Computed values

Li2RuAl (F-43m) | PET-MAD-S 1.6 (machine-learned potential) | longitudinal sound velocity v_l (polycrystalline): 5.597 km s⁻¹ | transverse sound velocity v_t of the polycrystalline aggregate: 2.946 km s⁻¹ | elastic Debye temperature θ_D: 413.8 K
InGaSb2 (Cm), Cm order with 54% unlike pairs | MACE-MPA-0 (machine-learned potential) | longitudinal sound velocity v_l (polycrystalline): 3.674 km s⁻¹ | transverse sound velocity v_t of the polycrystalline aggregate: 1.980 km s⁻¹ | elastic Debye temperature θ_D: 205.4 K
rock-salt zinc telluride (No. 225) | PET-OMat-S (machine-learned potential) | longitudinal sound velocity v_l (polycrystalline): 3.737 km s⁻¹ | transverse sound velocity v_t of the polycrystalline aggregate: 2.024 km s⁻¹ | elastic Debye temperature θ_D: 232.6 K [measured: ZnTe (F-43m): longitudinal speed of sound = 3.8 km/s (298 K), Debye temperature = 220 K]
cubic Co-Rh compound CoRh2 (No. 225) | SevenNet-0 (machine-learned potential) | longitudinal sound velocity v_l (polycrystalline): 4.280 km s⁻¹ | transverse sound velocity v_t of the polycrystalline aggregate: 1.497 km s⁻¹ | elastic Debye temperature θ_D: 206.0 K
rock-salt InN (Fm-3m) | GFN1-xTB (tight binding) | longitudinal sound velocity v_l (polycrystalline): 5.406 km s⁻¹ | transverse sound velocity v_t of the polycrystalline aggregate: 3.100 km s⁻¹ | elastic Debye temperature θ_D: 421.9 K [measured: InN (P63mc): Debye temperature = 660 K (298 K)]
B2 HfCo (No. 221) | CHGNet 0.3.0 (machine-learned potential) (remark: not the ground state) | longitudinal sound velocity v_l (polycrystalline): 3.605 km s⁻¹ | transverse sound velocity v_t of the polycrystalline aggregate: 1.161 km s⁻¹ | elastic Debye temperature θ_D: 156.9 K
cubic gallium yttrium nitride GaY3N4 (No. 215) | PET-OMat-S (machine-learned potential) | longitudinal sound velocity v_l (polycrystalline): 5.587 km s⁻¹ | transverse sound velocity v_t of the polycrystalline aggregate: 2.570 km s⁻¹ | elastic Debye temperature θ_D: 337.9 K
cubic Zr4CN3 (No. 221), at 7.5 GPa | PET-MAD-S 1.6 (machine-learned potential) | longitudinal sound velocity v_l (polycrystalline): 7.970 km s⁻¹ | transverse sound velocity v_t of the polycrystalline aggregate: 4.679 km s⁻¹ | elastic Debye temperature θ_D: 675.2 K